Computed values

r2SCAN + Boltzmann transport with electron-phonon scattering predicts that rocksalt LaSe (remark: this method missed its lab check on Hall coefficients for a constant mean free path; without dispersion, so weakly bound layers or chains may lie too far apart) has an ordinary weak-field Hall coefficient at 295 K (negative if electron-like) of -3.30 ×10⁻¹⁰ m³/C and a phonon-limited Hall mobility at 295 K of 15 cm²/(V s).

LAK + Boltzmann transport with a constant mean free path predicts that SrCu2Ge2 (I4/mmm, No. 139) (after r2SCAN structural relaxation) (remark: the same calculation in r2SCAN missed its lab check) has an ordinary weak-field Hall coefficient at 295 K (negative if electron-like) (field along a) of 1.22 ×10⁻¹⁰ m³/C, an ordinary weak-field Hall coefficient at 295 K (negative if electron-like) (field along c) of -0.499 ×10⁻¹⁰ m³/C and an ordinary weak-field Hall coefficient at 295 K (negative if electron-like) (averaged over directions) of 0.648 ×10⁻¹⁰ m³/C.

LAK + Boltzmann transport with a constant mean free path predicts that Ca5Si3 (I4/mcm, No. 140) (after r2SCAN structural relaxation) (remark: the same calculation in r2SCAN missed its lab check; the structure isn't fully relaxed; its Fermi surface is small, so slight doping could change this greatly; the mean Hall coefficient's sign depends on the scattering that is assumed) has an ordinary weak-field Hall coefficient at 295 K (negative if electron-like) (field along a) of 6.06 ×10⁻¹⁰ m³/C, an ordinary weak-field Hall coefficient at 295 K (negative if electron-like) (field along c) of -122 ×10⁻¹⁰ m³/C and an ordinary weak-field Hall coefficient at 295 K (negative if electron-like) (averaged over directions) of -36.8 ×10⁻¹⁰ m³/C.

r2SCAN + Boltzmann transport with electron-phonon scattering gives V3B4 (Immm, No. 71) (c > b > a) (remark: this method missed its lab check on Hall coefficients for a constant mean free path) an ordinary weak-field Hall coefficient at 295 K (negative if electron-like) (field along a) of -3.39 ×10⁻¹⁰ m³/C, an ordinary weak-field Hall coefficient at 295 K (negative if electron-like) (field along b) of -0.853 ×10⁻¹⁰ m³/C, an ordinary weak-field Hall coefficient at 295 K (negative if electron-like) (field along c) of -1.46 ×10⁻¹⁰ m³/C, an ordinary weak-field Hall coefficient at 295 K (negative if electron-like) (averaged over directions) of -1.90 ×10⁻¹⁰ m³/C and a phonon-limited Hall mobility at 295 K (from the means over directions) of 19 cm²/(V s).

HSE06 + Boltzmann transport with a constant mean free path predicts that PtIn2 (Fm-3m) (r2SCAN structure) (remark: the same calculation in r2SCAN missed its lab check) has an ordinary weak-field Hall coefficient at 295 K (negative if electron-like) of 0.650 ×10⁻¹⁰ m³/C.

HSE06 + Boltzmann transport with a constant mean free path predicts that TiRuGe (Ima2, No. 46) (relaxed using the r2SCAN functional, c the shortest axis and b the longest) (remark: the same calculation in r2SCAN missed its lab check; so anisotropic that a polycrystal's value can lie far from the mean) has an ordinary weak-field Hall coefficient at 295 K (negative if electron-like) (field along a) of 0.697 ×10⁻¹⁰ m³/C, an ordinary weak-field Hall coefficient at 295 K (negative if electron-like) (field along b) of 16.2 ×10⁻¹⁰ m³/C, an ordinary weak-field Hall coefficient at 295 K (negative if electron-like) (field along c) of -10.7 ×10⁻¹⁰ m³/C and an ordinary weak-field Hall coefficient at 295 K (negative if electron-like) (averaged over directions) of 2.06 ×10⁻¹⁰ m³/C.

r2SCAN + Boltzmann transport with electron-phonon scattering gives MgZr2 (R-3m, No. 166) (remark: this method missed its lab check on Hall coefficients for a constant mean free path; so anisotropic that a polycrystal's value can lie far from the mean; the functionals disagree on the Hall coefficient's sign) an ordinary weak-field Hall coefficient at 295 K (negative if electron-like) (field along a) of -9.71 ×10⁻¹⁰ m³/C, an ordinary weak-field Hall coefficient at 295 K (negative if electron-like) (field along c) of -8.29 ×10⁻¹⁰ m³/C, an ordinary weak-field Hall coefficient at 295 K (negative if electron-like) (averaged over directions) of -9.24 ×10⁻¹⁰ m³/C and a phonon-limited Hall mobility at 295 K (from the means over directions) of 17 cm²/(V s).

r2SCAN + spin-orbit coupling + Boltzmann transport with a constant relaxation time gives B11 TiAu (after r2SCAN structural relaxation) (remark: the same calculation in r2SCAN missed its lab check on Hall coefficients for a constant mean free path; so anisotropic that a polycrystal's value can lie far from the mean) an ordinary weak-field Hall coefficient at 295 K (negative if electron-like) (field along a) of 0.355 ×10⁻¹⁰ m³/C, an ordinary weak-field Hall coefficient at 295 K (negative if electron-like) (field along c) of 1.56 ×10⁻¹⁰ m³/C and an ordinary weak-field Hall coefficient at 295 K (negative if electron-like) (averaged over directions) of 0.757 ×10⁻¹⁰ m³/C.